Calculations on an ordered monolayer of the thiol C6H6S (R-SH → RS* + ½ H2, R = phenyl) on bare Nb(110) substrate (packing density 4.34 molecules/nm², 2 per supercell) with r²SCAN+rVV10 on rev-vdW-DF2 geometries (remark: not checked against measurements) yield a SAM formation energy per molecule vs the unfunctionalized surface and gas-phase precursor (negative if exothermic) of -3.33 eV and a substrate work function before coating of 4.67 eV.
Calculations on an ordered monolayer of the carboxylic acid C19H38O2 (R-COOH → RCOO* + ½ H2, R = octadecyl) on bare Co(0001) (4.76 molecules per nm², 1 per cell) with BEEF-vdW on rev-vdW-DF2 geometries (remark: not checked against measurements) yield a SAM formation energy per molecule vs the unfunctionalized surface and gas-phase precursor (negative if exothermic) of -1.87 eV and a substrate work function before coating of 5.14 eV.
With optB88-vdW on rev-vdW-DF2 geometries, we obtain for an ordered monolayer of the thiol C6H6S (R-SH → RS* + H*, R = phenyl, H* on a surface anion) on uncoated rutile-phase TiO2(110) (packing density 5.23 molecules/nm², 2 per supercell) (remark: not checked against measurements; sensitive to the slab's thickness; not every molecule is bonded to the surface; protons moved, so the layer isn't quite the equation's product) a SAM formation energy per molecule vs the unfunctionalized surface and gas-phase precursor (negative if exothermic) of -1.07 eV.
With optB88-vdW on rev-vdW-DF2 geometries, we obtain for an ordered monolayer of the thiol C10H5F17S (R-SH → RS* + ½ H2, R = 1H,1H,2H,2H-perfluorodecyl) on bare TiC(100) surface (packing density 2.68 molecules/nm², 1 per supercell) (remark: not checked against measurements) a SAM formation energy per molecule vs the unfunctionalized surface and gas-phase precursor (negative if exothermic) of -2.03 eV.